DFT results

Hf2Ag in I4/mmm, dilute In solute / DFT-r2SCAN (remark: it replaces Ag) / enthalpy of solution at saturation: 0.05 eV / volume change ΔV: 5.7 Å³ per solute atom
BaMg2Ti2O7 in Imm2, (010) face, outermost layer BaO, subsurface TiO2, from the bulk band edges / DFT-HSE06 / electron affinity (EA): 0.23 eV
Ca4Mn2O7 in Cmce, (100) surface, ending in 2 O over 2 Ca, from the bulk band edges / r2SCAN+U / ionization energy: 3.39 eV
Sr2YTaO6 in I4/m, (110) face, outermost layer O, subsurface 2 Sr, from the bulk band edges / DFT-HSE06 / ionization energy: 5.50 eV
Ag2CuF4 in Cmmm, (201) face, outermost layer F, subsurface Ag2CuF2 / DFT-r2SCAN / mean in-plane tensile surface stress: 1.1 N/m
chalcopyrite MgSiAs2, vacant arsenic site (VAs) / r2SCAN with HSE06 band edges / acceptor level (0/-) above E_v: 1.01 eV / acceptor level (0/-) below E_c: 0.80 eV
BaZrV2O8 in P-3m1, (10-12) face, outermost layer O, subsurface O, from the bulk band edges / DFT-HSE06 / ionization energy: 8.38 eV
AuGaS2 in Cc / r2SCAN with HSE06 band edges / p-type limit of E_F − E_V: -0.61 eV / n-type Fermi-level limit below the conduction band edge: 1.20 eV
Ag2InAlTe4 in I-4, interstitial hydrogen atom (H_i) / DFT-HSE06 / transition level (+/-) above E_v: 0.88 eV / transition level (+/-) below E_c: 0.65 eV
AgInS2 in Pna21, neutral Ag vacancy, Ag-rich / DFT-r2SCAN / ΔE_f: 1.20 eV
rutile TiO2, silver at the titanium position (AgTi) / DD-RSH-CAM / PL FWHM (300 K, hole capture, initial charge -3): 0.62 eV
Zn2SnSiP4 in I-4, lithium at the zinc position (LiZn), growth environment most conducive to this defect, lattice site 2c (0, 0.5, 0.25) / r2SCAN with HSE06 band edges / formation energy in the 0 charge state with the Fermi level at the valence band maximum: 1.24 eV / formation energy in the -1 charge state with the Fermi level at the valence band maximum: 1.28 eV
MgCdTe2 in Cm, (30-1) face, outermost layer MgCdTe2, subsurface MgCdTe2 / r2SCAN+rVV10 / γ_avg: 0.42 J m-2 / mean tensile surface stress averaged over in-plane directions: 0.3 N/m
SiTe2 in P21/c / DFT-HSE06 / calculated energy band gap of an isolated layer: 2.06 eV
BaGdZn3GaO7 in P63mc, (10-10) surface, ending in half a plane of O over BaGdZn / DFT-r2SCAN / energy of occupied surface states above the valence band maximum: 0.72 eV / lowest empty surface level below the bottom of the conduction band: 0.25 eV / mean in-plane tensile surface stress: 0.2 N/m
TaS3 in C2/m, neutral vacant tantalum site (VTa), Wyckoff position 4i (0.15, 0, 0.45), Ta-rich limit / r2SCAN+rVV10 / unrelaxed formation energy E_f: 5.76 eV / net moment change: 0.0 μB
L12 Fe3Ge, dilute boron at the germanium position (BGe) / DFT-r2SCAN / enthalpy of solution at saturation: 1.82 eV / volume change ΔV: -9.1 Å³ per solute atom / impurity moment μ_imp: -0.3 μB
Hf3Si in Pm-3m, (100) face, outermost layer HfSi, subsurface 2 Hf and, on the other side, outermost layer 2 Hf, subsurface HfSi / DFT-r2SCAN / γ_avg: 1.78 J m-2 / mean tensile surface stress averaged over in-plane directions: 3.0 N/m
Ni2W(CN)8 in I4/mcm, (211) face, outermost layer C, subsurface N, C and C, from the bulk band edges / DFT-HSE06 / ionization energy: 6.24 eV
R-Nb2O5, carbon at the oxygen position (CO), 2a position with (x, y, z) = (0, 0, 0) / r2SCAN with HSE06 band edges / unpaired electron number in the q = +4 state: 0.00 / unpaired electron number in the q = +3 state: 1 / unpaired electron number in the q = +2 state: 0.00 / unpaired electron number in the q = 0 state: 0.00 / unpaired electron number in the q = -2 state: 0.00
CaBiCuSe3 in P21/m, (10-1) surface, ending in Ca over Se, from the bulk band edges / DFT-HSE06 / electron affinity (EA): 2.35 eV
HfRhGa in P-62m, (10-10) surface, ending in half a plane of HfRhGa over Ga / DFT-r2SCAN / mean in-plane tensile surface stress: 1.2 N/m
Cu2SiTe3 in Cc, interstitial Te / r2SCAN+rVV10 with HSE06 band edges (remark: further charges may be stable) / transition level (0/2-) above E_v: 0.76 eV / transition level (0/2-) below E_c: 0.11 eV
delafossite AgRhO2 in R-3m, neutral Rh vacancy, Rh-rich / DFT-r2SCAN / unrelaxed formation energy E_f: 3.83 eV / net moment change: 3 μB
NdBO3 in Pnma, (100) face, outermost layer BO3, subsurface Nd / DFT-r2SCAN (remark: 4f levels left out) / energy of occupied surface states above the valence band maximum: 0.40 eV / lowest empty surface level below the bottom of the conduction band: 0.40 eV / mean in-plane tensile surface stress: 0.9 N/m
La3Sn7 in Cmmm, (001) face, outermost layer 5 Sn, subsurface La3Sn2 and, on the other side, outermost layer La3Sn2, subsurface 5 Sn / DFT-r2SCAN / γ_avg: 0.90 J m-2 / mean tensile surface stress averaged over in-plane directions: 0.7 N/m
Th3Tl5 in Cmcm, (110) face, outermost layer Tl, subsurface Tl and, on the other side, outermost layer Tl, subsurface 2 Th / DFT-r2SCAN / γ_avg: 1.02 J m-2 / mean tensile surface stress averaged over in-plane directions: 0.5 N/m
zincblende GaAs, Al_i migration, +3 charge state / DFT-HSE06 / E_m (3D): 0.95 eV
NiTiO3 in R3c, (11-20) surface, ending in O over O and O / r2SCAN+U / surface energy: 1.64 J m-2
Sr2Ga2S5 in Pbca, (001) face, outermost layer half a layer of Sr, subsurface half a layer of Sr and S, from the bulk band edges / DFT-HSE06 / electron affinity (EA): 1.66 eV
CaMgSi in Pnma, vacant magnesium site (VMg) / DFT-HSE06 / acceptor level (0/-) above E_v: 0.00 eV / acceptor level (0/-) below E_c: 0.29 eV / double acceptor level (-/2-) above E_v: 0.03 eV / double acceptor level (-/2-) below E_c: 0.27 eV
alpha-SnO in P4/nmm, K on Sn's site next to Na on Sn's site / DFT-HSE06 (remark: shallow levels aren't counted) / only stable charge state: -2 e